Calculated properties

- densified glassy SiO2, reaction Si-O + H2 → Si-H + H-O of one molecule with one Si-O bond, for the bond that gave the lowest TS in the search: PBE0-D3(BJ) on r2SCAN+rVV10 geometries (remark: barely checked against measurements; the glass is a bond-switching model; probably about 0.2 eV too low, to judge by coupled cluster on molecules) ΔE‡ relative to the molecule's lowest minimum beside the bond 1.61 eV